DFT results

Si(100)-(2×1), with one H on each dimer atom, Si atom (in SiH2; bonded to 2 H, and to 2 Si of the surface) of reacted SiH2 (inserted into a surface Si-Si bond), coverage 0.85 per nm² | r2SCAN ΔSCF on r2SCAN+rVV10 geometries (remark: its lab check passed, but had no case like this; other products may be lower) | core-level Si 2p3/2 binding energy (from the vacuum level of the adsorbate-free surface, calibrated to one measured line): 104.45 eV | core-level Si 2p3/2 binding-energy shift (relative to the substrate's own line): 0.60 eV | initial-state part of the Si 2p3/2 shift (relative to the substrate's own line): -0.13 eV | final-state (screening) part of the Si 2p3/2 shift (relative to the substrate's own line): 0.73 eV
bare NiSi(010), in the setting Pnma, whose b is the shortest axis, surface Si atom (bonded to 4 Ni and Si, and to O of the adsorbate; 0.1 Å above the adsorbate-free surface's top heavy atom) beside intact adsorbed HCOOH, coverage 0.89 per nm² | r2SCAN ΔSCF on r2SCAN+rVV10 geometries (remark: its lab check passed, but had no case like this; the thin slab distorts; the surface is metastable, as it has a lower form) | core-level Si 2p3/2 binding energy (from the Fermi level, calibrated to one measured line): 99.88 eV | core-level Si 2p3/2 binding-energy shift (relative to the substrate's own line): 0.32 eV | initial-state part of the Si 2p3/2 shift (relative to the substrate's own line): 0.09 eV | final-state (screening) part of the Si 2p3/2 shift (relative to the substrate's own line): 0.23 eV
dried amorphous SiO2 surface with strained, exposed Si and a free OH density of 1.4 nm⁻², surface Si atom (bonded to 3 O, and to F of the adsorbate; 1.5 Å below the adsorbate-free surface's top heavy atom) beside reacted WF6 (split into F5W (on O) and F (on Si)), adsorbed at a surface density of 0.69 × 10¹⁴ per cm² | PBEsol ΔSCF on r2SCAN+rVV10 geometries (remark: its lab check passed, but had no case like this; one small patch, and a learned potential made the glass; the surface is metastable, as it has a lower form; other products may be lower) | core-level Si 2p3/2 binding energy (from the vacuum level of the adsorbate-free surface, calibrated to one measured line): 109.03 eV | core-level Si 2p3/2 binding-energy shift (relative to the substrate's own line): 0.46 eV
amorphous Si3N4 with NH2 and NH surface densities of 4.3 and 4.3 nm⁻², respectively, surface Si atom (bonded to 3 N, and to Br of the adsorbate; 1.3 Å below the adsorbate-free surface's top heavy atom) beside reacted HfBr4 (split into Br3Hf (on N) and Br (on Si)), adsorbed at a surface density of 0.86 × 10¹⁴ per cm² | HSE06 ΔSCF on r2SCAN+rVV10 geometries (remark: its lab check passed, but had no case like this; one small patch, and a learned potential made the glass; the surface is metastable, as it has a lower form; other products may be lower) | core-level Si 2p3/2 binding energy (from the vacuum level of the adsorbate-free surface, calibrated to one measured line): 105.86 eV | core-level Si 2p3/2 binding-energy shift (relative to the substrate's own line): 0.59 eV